First-principles data

Task: estimate the RPBE//rev-vdW-DF2 result for the reaction Ru(chd)(CO)3* + O* → Ru(CO)3* + cyclo[CH(O)CH2CH2CHCHCH]* on Ru(0001) precovered with 5.0 O per nm² (1.59 nm² cell, chd: 1,3-cyclohexadiene) (remark: the layer rearranges into a higher form than its reference, and a lower one may exist; only an estimate, as no saddle converged; the clean surface's cell may differ in width; the clean surface's value is doubtful).
Answer: coverage-induced shift of the transition-state energy from its clean-surface value, both relative to the gas phase 2.30 eV

Q: What does transition-state theory on r²SCAN+rVV10 give for one triplet O2 molecule in borophosphosilicate glass with three B and two P to 14 Si (modelled as Si28B6P4O75) (remark: not checked against measurements; the glass is a bond-switching model; the search can miss sites where the gas takes an electron or reacts; uncertain by an order of magnitude or more; a real film may be far more permeable)?
A: The log10 P (P in mol m⁻¹ s⁻¹ Pa⁻¹, dilute gas, 25 °C, median of 5 cells) is -23.6, the log10 P (P in mol m⁻¹ s⁻¹ Pa⁻¹, dilute gas, 200 °C, median of 5 cells) is -20.4, the log10 P (P in mol m⁻¹ s⁻¹ Pa⁻¹, dilute gas, 400 °C, median of 5 cells) is -18.7 and the log10 P (P in mol m⁻¹ s⁻¹ Pa⁻¹, dilute gas, 900 °C, median of 5 cells) is -16.9.

Task: estimate the r²SCAN+rVV10 result for B-substituted wurtzite AlN (16.7% cation-site substitution) ((0001) film, in-plane biaxial strain +1%, a single quasi-random Al40B8N48 configuration) (remark: not checked against measurements).
Answer: static dielectric constant in the c-plane, strain-clamped 9.15 and static dielectric tensor component ε33 at fixed strain 10.09

Q: What does r²SCAN+rVV10 on rescaled PBEsol geometries give for the F adatom on the (110) surface of Mo in #229 (on unreconstructed stepped (5 4 -1) with 11.5 Å terraces and step edges parallel to [1-11], one F every 8.1 Å along the step direction) (remark: not checked against measurements)?
A: The step binding energy (most stable step site vs. most stable terrace site, positive if the step is favored) is 0.66 eV, the change in step formation energy per unit length when F moves from a terrace site to a step site is -81 meV/Å, the log10 enrichment factor of the preferred step site over the preferred terrace site from dilute-limit Boltzmann statistics at 25 °C is 11.2, the log10 enrichment factor of the preferred step site over the preferred terrace site from dilute-limit Boltzmann statistics at 200 °C is 7.1 and the log10 enrichment factor of the preferred step site over the preferred terrace site from dilute-limit Boltzmann statistics at 400 °C is 5.0.

Q: What does ωB97X-D3(BJ) give for the intermediate complex on the reactant side of the transition state for the gas-phase insertion InF3 + SiCl2 → In(SiCl2F)F2 (S = 0)?
A: The length of the In–F bond that is cleaved in the reaction is 2.21 Å, the In-F Mayer bond order (bond broken by the reaction) is 0.26, the r_In–Si (bond formed during the reaction) is 3.24 Å, the indium-silicon bond order from Mayer analysis for the bond that the reaction forms is 0.03, the r_Si–F (bond formed during the reaction) is 1.74 Å and the silicon-fluorine bond order from Mayer analysis for the bond that the reaction forms is 0.75.

Q: What does HISS give for the Ga_{C} defect in diamond (C) (total spin moment of 2 μB in the +1 charge state and 1 μB in the 0 charge state) (remark: this method missed its lab check)?
A: The E(0/+1) - E_VBM is 0.20 eV and the E_CBM - E(0/+1) is 5.82 eV.

Q: What does r²SCAN give for the C_{Si}–Hf_{Si} center in α-quartz SiO2 in #154 (charge +1, C1 symmetry, atom: the defect's C, with 3 O as neighbours)?
A: The largest eigenvalue of the on-site force-constant matrix (all other atoms held fixed) is 81.1 eV/Å², the middle eigenvalue of the on-site force-constant matrix with all other atoms held fixed is 70.3 eV/Å² and the minimum principal value of the onsite force-constant tensor Φii (all other atoms clamped) is 23.1 eV/Å².

Q: What does r²SCAN give for diffusive transport of chlorine along the Cu(111)/TiN(111) coincidence interface (TiN terminated by N) (surface cell ratio 4:3, misorientation 30°, ε1 = -2.4% and ε2 = -2.4% in TiN) (remark: this method missed its lab check; an idealized interface)?
A: The [-101] diffusion activation energy, migration plus any defect formation is 0.70 eV, the [1-21] diffusion activation energy, migration plus any defect formation is 0.70 eV, the change in diffusion activation energy from bulk to boundary (direction of lowest activation energy) is -0.74 eV and the activation energy in the easiest direction minus the bulk value, plus the segregation energy is -1.38 eV.

Q: What does rev-vdW-DF2 give for the surface reaction H2O(ads) + O(ads) → 2 OH(ads) on Co(0001) (remark: this method missed its lab check; a lower minimum lies just before the saddle)?
A: The ΔE‡ from the separately adsorbed reactants is 0.29 eV.

Task: estimate the rev-vdW-DF2 result for Rh(111) with subsurface interstitial H (8 H* per cell, areal density 14.2 nm⁻², weakest-binding one moved to its minimum-energy site in the first 2.15 Å under the surface, other H* staying adsorbed).
Answer: H height above the topmost atoms of the clean surface -0.92 Å, H–Rh nearest-neighbour distance 1.86 Å, distance from H to its nearest H neighbor in the adlayer 3.33 Å and AIM atomic charge q_H -0.07 e

Q: What does PBEsol on rescaled r²SCAN geometries give for the substitutional Mg-S pair (both on Cu sites) in Cu in #225 (supercell, N_sites = 108) (remark: the same calculation in r2SCAN missed its lab check on indium's pairs in Cu and Ag)?
A: The maximum binding energy among the configurations examined (attraction positive) is 0.169 eV.

Q: What does PBEsol give for perovskite CaTiO3 with 1 La for Ca and 1 Al for Ti in 8 formula units (one quasi-random cell, stress-free, space group P1, pseudocubic axes a ≤ b ≤ c) (remark: the same calculation in PBEsol on the r2SCAN+rVV10 structure missed its lab check)?
A: The aa component of the electronic dielectric tensor is 5.93, the relative permittivity at optical frequencies for E ∥ b is 5.99 and the clamped-ion dielectric constant in the c direction is 5.92.

Q: What does LDA give for Pca21 Y:ZrO2 (6.25% Y on the cation sublattice, 1.56% compensating V_O on the O sublattice, dopants filling adjacent (001) cation planes in sequence) (variable-cell relaxation to zero stress, Zr30Y2O63 supercell)?
A: The a is 5.199 Å, the unit-cell parameter b is 5.040 Å and the lattice constant c is 5.066 Å.

Task: estimate the RPBE result for C40 TaSi2 in #180 (remark: not checked against measurements).
Answer: G/A (ballistic) across (0001) 0.345 ×10¹⁵ S/m², G/A (ballistic) across (10-10) 0.360 ×10¹⁵ S/m², G/A (ballistic) across (11-20) 0.375 ×10¹⁵ S/m², G/A (ballistic) across (10-11) 0.385 ×10¹⁵ S/m² and orientation-averaged ballistic conductance per unit area 0.378 ×10¹⁵ S/m²

Q: What does LAK give for LiCu2Ge in #225 (relaxed using the r2SCAN functional)?
A: The G/A (ballistic) across (001) is 0.800 ×10¹⁵ S/m², the G/A (ballistic) across (110) is 0.787 ×10¹⁵ S/m² and the G/A (ballistic) across (111) is 0.806 ×10¹⁵ S/m².

Q: What does RPBE//rev-vdW-DF2 give for the surface reaction SiCl_ad → Cl_ad + Si_ad on the Ni termination of δ-Ni2Si(100) (unit cell with b < a < c) (remark: the saddle is mainly another motion than the bond's breaking)?
A: The forward activation barrier from the adsorbed reactant is 0.52 eV.